Calculated properties

* Ta₀.₈Pb₀.₂Ox glass: r²SCAN+rVV10 (remark: a learned potential made the glass) Cahill-Pohl minimum thermal conductivity at 300 K 0.63 W/(m K), Cahill-Pohl minimum thermal conductivity at high temperature 0.66 W/(m K), longitudinal speed of sound 3.43 km/s, transverse speed of sound 1.88 km/s
* amorphous In85Sn8Al7 oxide: r²SCAN+rVV10 (remark: a learned potential made the glass) Cahill-Pohl minimum thermal conductivity at 300 K 0.91 W/(m K), Cahill-Pohl minimum thermal conductivity at high temperature 1.0 W/(m K), longitudinal speed of sound 5.10 km/s, transverse speed of sound 2.54 km/s
* HfSiTiZrOx glass (Hf:Si:Ti:Zr = 54:24:11:11): r²SCAN+rVV10 (remark: a learned potential made the glass) Cahill-Pohl minimum thermal conductivity at 300 K 0.96 W/(m K), Cahill-Pohl minimum thermal conductivity at high temperature 1.1 W/(m K), longitudinal speed of sound 5.08 km/s, transverse speed of sound 2.64 km/s
* amorphous Si95Ge5 oxide: r²SCAN+rVV10 (remark: a learned potential made the glass; the cells have voids) Cahill-Pohl minimum thermal conductivity at 300 K 0.99 W/(m K), Cahill-Pohl minimum thermal conductivity at high temperature 1.1 W/(m K), longitudinal speed of sound 5.77 km/s, transverse speed of sound 3.44 km/s